First-principles data

We ran r2SCAN on the 193Ir Mössbauer parameters of Cr3CoIr4 [I4/mmm] and found that its quadrupole splitting (Ir) is 1.43 mm/s, its field gradient Vzz (Ir) is 9.29 ×10²¹ V/m² and its field gradient's asymmetry (Ir) is 0.01.